First-principles data

| formula | symmetry | theory | result | observed |
|---|---|---|---|---|
| Mg8Sn2Bi | C2/m, No. 12 | r²SCAN | electric field gradient (EFG) Vzz at tin nuclei -6.94 ×10²¹ V/m²; Sn-site field-gradient asymmetry parameter 0.85; electric field gradient (EFG) Vzz at bismuth nuclei 23.3 ×10²¹ V/m²; Bi-site field-gradient asymmetry parameter 0.03; magnitude of the Bi quadrupole coupling constant 238 MHz; highest pure quadrupole resonance frequency of bismuth 39.6 MHz | - |
| Ca2CuNiN2 | Pmmm, No. 47 | r²SCAN | reflectance dip wavelength 540 nm; R_min at the reflectivity dip 27 % | - |
| Rb2LaOsO6 | Fm-3m, No. 225 | r²SCAN | bandgap calculated with spin–orbit coupling (SOC) 0.00 eV | - |
| Cs2Y2PaS6 | C2/m | r2SCAN+rVV10 | formation energy -2.11 eV atom⁻¹ | - |
| GdYbAg2 | Fm-3m, No. 225 | r²SCAN | formation energy -0.30 eV atom⁻¹ | - |
| Ag2HgSiS4 | I-42m, No. 121 | GW (G0W0 from r2SCAN) | calculated smallest valence-to-conduction band separation at the same k-point 1.74 eV; spectral weight of the quasiparticle peak at the VBM 0.76; spectral weight of the quasiparticle peak at the CBM 0.79; bandgap calculated with spin–orbit coupling (SOC) 1.58 eV; calculated direct band gap with SOC 1.71 eV | - |
| Ba2Au3SnSb4 | P-4m2, No. 115 | r2SCAN+rVV10 | lightness in the CIE L*a*b* color space 78; a* 1; CIE b* 1; CIE 1976 a,b chroma 2 | - |
| BaPtCuSb2 | P4/nmm, No. 129 | r²SCAN | lightness in the CIE L*a*b* color space 67; a* -1; CIE b* -5; CIE 1976 a,b chroma 5 | - |
| Ba2Pd6ZnAs | C2/m | r²SCAN | average volume per atom 21.9 Å³ per atom | - |
| TlAgSn2Cl6 | P1 | r2SCAN+SOC | spin-orbit-induced spin splitting in the valence band 4 meV; valence-band spin-splitting coefficient α 0.10 eV Å; conduction band spin-splitting energy 98 meV | - |
| cubic SrTiO3 | Pm-3m | r²SCAN | ratio of bulk to shear moduli (K/G) 1.55; speed of longitudinal sound waves 8.31 km s⁻¹; S-wave velocity VS 4.89 km s⁻¹; average sound velocity 5.42 km s⁻¹; θD 707 K; κ_min 1.9 W/mK | longitudinal speed of sound 8.029 km/s (perovskite, cubic, 298 K, Hill average of single-crystal constants, ultrasonic pulse), transverse speed of sound 4.77 km/s (perovskite, isotropic aggregate value), Debye temperature 490 K |
| KEuVSe4 | P2_1/m, No. 11 | r2SCAN+rVV10 | magnetic polarization J 0.41 T | - |
| CrTaSe5 | P2_1/m, No. 11 | r2SCAN+rVV10 | formation energy -0.74 eV atom⁻¹ | - |
| CaLaNi6Pd2B2 | P6/mmm | r²SCAN | calculated band-gap energy 0.00 eV | - |
| C4H6N2OS | P2_12_12_1, No. 19 | r2SCAN+rVV10 | mean C Bader volume 10.0 Å3; mean H Bader volume 5.3 Å3; mean O Bader volume 18.5 Å3; mean N Bader volume 14.8 Å3; mean S Bader volume 16.0 Å3 | - |
| NaTl-type LiGa | - | r²SCAN | mean Li Bader volume 3.6 Å3; mean Ga Bader volume 25.8 Å3 | - |